Computed values

LiC₂O₂ (C2/m), substitutional P impurity at the C site (site 2 of 2), site fraction 1/20 / hybrid DFT (HSE06) / lattice constant a 7.624 Å / lattice constant b 9.515 Å / lattice constant c 3.377 Å / mean distance from the doped site to its nearest neighbour 1.513 Å / change in volume per atom 3.507 %
calcium magnesium nitride (Ca₆Mg₂N) (Fm3̄m), neutral Ca self-interstitial, 36-atom host supercell / DFT-PBEsol / density of states within about 0.4 eV of the Fermi level 0.812 states/eV per atom
CdZnS2 (Pmn21), (100) surface, 5.9 Å film / DFT-PBEsol / ionization potential 6.1 eV
ordered Cd₀.₃₇₅Zn₀.₆₂₅Te (Cm), substitutional Cl impurity at the Te site (site 6 of 8), site fraction 1/24 / DFT (r2SCAN) (remark: doubtful) / substitution energy 0.4 eV
Ga₂SiSe(1 1 0) surface (I4̄2d), 8.0 Å thick film / HISS (remark: doubtful: it includes the strain energy of another functional's geometry) / surface energy 0.8 J/m²
CoPt intermetallic, (101̄0) slab, thickness of about 9 Å, with substitution of the outermost Pt by Ni / hybrid DFT (HSE06) / net magnetic moment 1.3 μB per atom
In3AlAs2Sb2 (Amm2), neutral Sb vacancy, 32-atom cell, from the pure elements / r²SCAN+D3(BJ)-ATM / formation energy 2.6 eV
BaCuTeO6 (P312), (11-20) surface, 10.3 Å film / SevenNet-0 (machine-learned potential) / surface energy 0.7 J/m²
Y₃Te₂S₂(0 0 1) surface (C2/m), 7.2 Å thick film / hybrid DFT (HSE06) / density of states within about 0.2 eV of the Fermi level 0.307 states/eV per atom
ordered ZnSn₀.₂₅Ge₀.₂₅Si₀.₅As₂ (P1) / DFT (r2SCAN) / volume 23 Å³ per atom
manganese iron phosphide (Mn₃FeP₂) (Pm) / PBEsol+DMFT / largest lasting moment of a d shell in the paramagnet 2.951 μB / largest instantaneous moment of a d shell 3.249 μB
iron cobalt boride (FeCo₃B₄) (Cm) / DFT (LDA) (remark: doubtful: it includes the strain energy of another functional's geometry) / energy of mixing from FeB and CoB in the Cmcm structure 1.559 meV/atom
magnesium copper sulfide (MgCuS₂) (P3m1), (112̄0) facet, 3.8 Å thick film / PBEsol+DMFT / largest lasting moment of a d shell in the paramagnet 0.096 μB / largest instantaneous moment of a d shell 0.495 μB / mass enhancement of the quasiparticles 1.073
Ca₂Pd₃ intermetallic (P4/mbm), (1 0 1) facet, 10.7 Å thick film / DFT-PBEsol / density of states within about 0.2 eV of the Fermi level 0.371 states/eV per atom
rubidium platinum oxide (Rb₃PtO₄) (I4/mmm), neutral Rb vacancy (8-fold site), 32-atom host supercell / HSE12s (remark: doubtful: the run may have ended in a false, metastable or unconverged electronic or spin state) / density of states within about 0.4 eV of the Fermi level 0.451 states/eV per atom
Pb₂AsI (R3m), neutral Pb vacancy (6-fold site), 28-atom host supercell, chemical potentials taken from the elemental phases / r²SCAN+SOC (remark: doubtful: it includes the strain energy of another functional's geometry) / formation energy 1.2 eV